## low-cristobalite SiO₂(101) carrying 4.9 single silanol (≡Si–OH) sites per nm², etch step (*O)Si(CH3)3 + HF(g) + NH3(g) → *OH + NH3(g) + SiF(CH3)3(g) (HF breaking the last Si-O back bond, with NH3 as the proton's relay), 1.63 nm² cell
r2SCAN+rVV10 results
remark: other bonds change too; the saddle covers only a later part of the step
change in zero-point energy from the adsorbed reactant to the transition state: 0.03 eV
ZPE correction to the transition-state energy relative to the separated reactants: 0.23 eV

## otherwise clean Si(001)-2×1, reaction BH* → B* + H* (decomposition of an adsorbed fragment; the group's H moves to a surface Si atom that is two bonds from its site) bridging the two atoms of one dimer (Si and Si), 2.36 nm² cell
r2SCAN+rVV10 results
ZPE correction to the barrier: -0.10 eV
ZPE correction to the reaction energy: -0.03 eV